Task: estimate the RPBE result for diffusion of the Si self-interstitial along the coincidence interface of Si-terminated NiSi2(111) with N-terminated TiN(111) (domain-matched at 7:12 surface unit cells, 10.9° twist, TiN carrying strains of -2.8% and -2.8%) (remark: the same calculation in r2SCAN missed its lab check; an idealized interface; the defect's lowest form includes an antisite, and might come apart).
Answer: migration barrier along the easiest direction, referenced to bulk 0.35 eV and migration barrier in the easiest direction minus the bulk's, plus the segregation energy -2.98 eV

Q: What does RPBE give for diffusion of the pair of substitutional S and a vacancy on Ru sites along the coincidence interface of RuAl(110) with Ta-terminated WC-type TaN(0001) (domain-matched at 6:10 surface unit cells, 24.7° twist, TaN carrying strains of 1.6% and -0.5%) (remark: the same calculation in r2SCAN missed its lab check; an idealized interface; the defect's lowest form includes an antisite, and might come apart; a path might leave an antisite behind)?
A: The migration barrier along the easiest direction, referenced to bulk is 1.59 eV and the migration barrier in the easiest direction minus the bulk's, plus the segregation energy is 0.58 eV.

Task: estimate the r2SCAN meta-GGA result for diffusion of the Si self-interstitial along the coincidence interface of B20 CoSi(001) with Ta-terminated WC-type TaN(0001) (domain-matched at 8:21 surface unit cells, 0° twist, TaN carrying strains of -0.5% and -1.5%) (remark: this method missed its lab check; an idealized interface; a path might leave an antisite behind; the host has moments that may be an artifact; not relaxed in its magnetic state; the defect's lowest form includes an antisite, and might come apart; r2SCAN probably overstates its magnetism; the interface was relaxed in a higher electronic state).
Answer: migration barrier along the easiest direction, referenced to bulk 1.25 eV